First-principles data

formula; symmetry; system; theory; result
Ga2PI; R3m; -; rev-vdW-DF2; calculated minimum direct band gap 0.932 eV
In4Te2SeS; P3m1; -; PET-OMat-S+D3(BJ) (machine-learned potential); mean atomic volume 32 Å3/atom
Mg7Li; P-6m2; biaxial ε_∥ = -0.5%, (0001) plane; PBEsol; "a-axis lattice constant 6.302 Å; lattice parameter c 5.064 Å; crystallographic density D_x 1.688 g/cc; mean nearest-neighbour (NN) spacing 3.112 Å; minimum first-shell coordination distance d_min of Li 3.105 Å; longest Li bond length in the first coordination shell 3.151 Å"
SrHfS3 (strontium hafnium sulfide); P4mm; -; PET-OMAD-S+D3(BJ) (machine-learned potential); mean atomic volume 23 Å3/atom
ordered MoGe0.5Sn0.5; P3m1; -; PBE; heat of formation 0.4 eV atom⁻¹
VPbS2; P63/mmc; -; WC; D(E) averaged from about 0.2 eV below to about 0.2 eV above E_F 0.375 states/eV per atom
ScInGa2O6; R3; R3 ordering, 54% unlike pairs; PBEsol; mean atomic volume 11 Å3/atom
WMoN2; P-3m1; -; PET-OMAD-S (machine-learned potential); bulk modulus B 359 GPa